DFT results

| Compound | Space group | System | Method | Result | expt. |
|---|---|---|---|---|---|
| O4STa2 | C2/m | - | SevenNet-0 (machine-learned potential) | bulk modulus 114 GPa | - |
| Mg2CdSn5Se8 | Pm | +1.6% biaxial strain in the (001) plane | rev-vdW-DF2 | longest distance from Cd to its first shell of neighbours 2.757 Å; strain normal to the (001) plane -0.880 % | - |
| Pt2Ir2GeSi3 | Pm | - | MACE-MPA-0 (machine-learned potential) | volume 15.2 Å³/atom | - |
| stannic oxide | P3221 | - | HSE06@PBE | calculated band gap 3.45 eV | SnO2 (P42/mnm): band gap = 3.64 eV |
| Ge2Si3Sn | Imm2 | (001)-plane biaxial strain: -0.5% | PET-OMat-S (machine-learned potential) | energy relative to the unstrained cell 0.409 meV/atom; mean in-plane stress, positive in tension -0.554 GPa | - |
| hexagonal tungsten disilicide | P6222 | - | GGA-PBE | lattice constant a 4.615 Å; lattice constant c 6.646 Å; density 9.754 g/cm³; mean distance to the nearest neighbour 2.579 Å; shortest distance from W to its first shell of neighbours 2.591 Å; longest distance from W to its first shell of neighbours 2.689 Å | a = 4.614, c = 6.414 Å (CrSi2 type, hexagonal, 300 K), density = 10.12 g/cm³ (CrSi2 type (C40), X-ray density) |
| ordered Sc0.5Al0.5N | P3m1 | ε_[0001] = +0.75%, uniaxial | r²SCAN | energy relative to the unstrained cell 0.272 meV/atom; uniaxial stress, positive in tension 0.973 GPa | - |
| W2MoCrC4 | Pmm2 | -0.5% biaxial strain in the (001) plane | MACE-MPA-0 (machine-learned potential) | energy relative to the unstrained cell 1.199 meV/atom; mean in-plane stress, positive in tension -3.900 GPa | - |